Calculated properties

## dimerized Si(100) slab (2×1 reconstruction, one terminal H per dimer atom), gain peak (mostly the symmetric C-H stretch of CH3 bonded to N) in the infrared difference spectrum (after less before, reacting groups only, field normal to the surface, 20 cm-1 line width) of the step Si-H* + Hf(NEtMe)4 → Si-NEtMe* + HfH(NEtMe)3, 1.2 nm² supercell
r2SCAN+rVV10 results
remark: the product may have lower forms
harmonic wavenumber: 2952 1/cm